Crystal	Space group	System	Method	Result
orthorhombic PdY2La	Pnma, No. 62	-	r²SCAN	net magnetic moment μ 0.23 μ_B/atom
tetragonal GaRh2Mg	P4/mmm, No. 123	-	r²SCAN	per-atom electron population of the occupied Rh(4d) states 8.6; Rh 4d-band center vs. EF (occupied states) -2.26 eV; per-atom electron population of the occupied Ga(4s) states 1.1; Ga 4s-band center vs. EF (occupied states) -7.20 eV; per-atom electron population of the occupied Ga(4p) states 2.3; Ga 4p-band center vs. EF (occupied states) -3.59 eV
GdTiO3	Pnma	-	r²SCAN	site-averaged Gd spin moment (incl. induced contributions) 6.93 Bohr magnetons; site-averaged Ti spin moment (incl. induced contributions) 0.93 Bohr magnetons
monoclinic Cs3U2O10P	C2/c, No. 15	-	r2SCAN shifted to the HSE06 gap	optical absorption edge at 1 μm⁻¹ (direct transitions only) 4.58 eV; computed onset energy in excess of the band gap Eg 0.29 eV; optical absorption edge at 10 μm⁻¹ (direct transitions only) 4.79 eV; coefficient of direct absorption for 589 nm light 0.00 per μm; ideal solar cell efficiency η (thickness L = 0.5 μm, direct absorption) 0.0 %
CaCu5-type Ni5Yb	-	-	r²SCAN	Yb spin moment magnitude (with SOC) 0.32 Bohr magnetons; Ni spin moment magnitude (with SOC) 0.54 Bohr magnetons; total ms (with SOC) 2.64 μB per formula unit
monoclinic InZn2Ba2	C2/m, No. 12	-	r²SCAN	imaginary part of the interband dielectric function at 0.5 eV 51; imaginary part of the interband dielectric function at 0.75 eV 35; imaginary part of the interband dielectric function at 1 eV 27; imaginary part of the interband dielectric function at 1.25 eV 23; imaginary part of the interband dielectric function at 1.5 eV 20; imaginary part of the interband dielectric function at 2 eV 17
Rb4Pu3SnTe8	R-3m	119Sn Mössbauer spectrum	r2SCAN+rVV10	Sn isomer shift relative to CaSnO3 or SnO2 3.66 mm/s; Sn quadrupole splitting 0.21 mm/s; Vzz(Sn) -2.52 ×10²¹ V/m²; ηQ(Sn) 0.00
cubic Cs2PuCl6 (cesium hexachloroplutonate(IV))	Fm-3m, No. 225	-	r2SCAN+U	energy above the convex hull 0.0 meV/atom; crystal density 3.93 g/cm^3
hexagonal AuMn4C2As	P-6m2, No. 187	-	r²SCAN	saturation magnetisation μ_0M_s 0.002 T; spin polarisation at the Fermi level -81 %
monoclinic C10H8I2N2O2Pb	C2/c, No. 15	-	r2SCAN+rVV10	per-atom electron population of the occupied Pb(6p) states 1.3; mean energy of the filled lead 6p states measured from the valence band edge -3.10 eV; per-atom electron population of the occupied C(2p) states 2.6; mean energy of the filled carbon 2p states measured from the valence band edge -5.32 eV; per-atom electron population of the occupied O(2p) states 4.5; mean energy of the filled oxygen 2p states measured from the valence band edge -3.35 eV
orthorhombic C6H6FN	Pca2_1, No. 29	-	r2SCAN+rVV10	hole effective mass along the c axis 1.7 mₑ; b-axis hole effective mass 3.6 mₑ; hole eff. mass (a direction) 16 mₑ
orthorhombic In3Ir2TiZr2	Amm2, No. 38	-	r²SCAN	volume per atom 19.4 A^3/atom
tetragonal Sn4IrNi3La2	P-4m2, No. 115	-	r²SCAN	C11 168 GPa; C12 56.4 GPa; C13 91.0 GPa; C33 155 GPa; C44 36.4 GPa; C66 39.0 GPa
monoclinic Al2Cu4La3	C2/m, No. 12	-	r²SCAN	real part of the dielectric function at 633 nm -9.7; imaginary relative permittivity (2nk) at 633 nm 17
trigonal In2Ti4CN	P-3m1, No. 164	-	r²SCAN	abs. cross section per particle volume (small sphere in water, 400–700 nm) 14 μm²/μm³; abs. cross section per particle volume (small sphere in water, 700–1350 nm) 4.7 μm²/μm³
Ca3Ag2Zn4	C2/m	-	r²SCAN	volume per atom 22.2 A^3/atom
monoclinic C5H2F2N2O3	P2_1/c, No. 14	-	HSE06	computed smallest direct gap 3.20 eV; computed SOC-corrected band gap 3.03 eV
tetragonal Ga3Pt4MnLa2	P-4m2, No. 115	-	r²SCAN	DOS(EF) 0.64 per eV per atom
monoclinic Tm3PrS6	P2_1/m, No. 11	-	r²SCAN	energy separation between the two highest valence bands 0.32 eV
rhombohedral InIrZr6	R-3, No. 148	-	r²SCAN	nearest-neighbour spacing d(Zr–Zr) 2.73 angstrom; Zr–Ir nearest-neighbor distance 2.78 angstrom; Zr–In nearest-neighbor distance 3.14 angstrom
C18H13ClN2O2	P-1	-	r2SCAN+rVV10	mean Bader atomic volume of carbon 10.0 Å3; mean Bader atomic volume of hydrogen 5.3 Å3; mean Bader atomic volume of oxygen 18.8 Å3; mean Bader atomic volume of nitrogen 12.2 Å3; mean Bader atomic volume of chlorine 34.7 Å3
orthorhombic LuO2H2Cl	Pnma, No. 62	-	r2SCAN+rVV10	modulus of rigidity 38.4 GPa; modulus of elasticity in tension 96.4 GPa; ν 0.25; crystal density 6.03 g/cm^3; inverse volume compressibility 62.1 GPa; universal anisotropy index A^U 0.62
SrSO3	P21/m	-	r²SCAN	computed smallest direct gap 4.93 eV
BaLaPd2In4	Amm2	-	r²SCAN	bulk modulus 54 GPa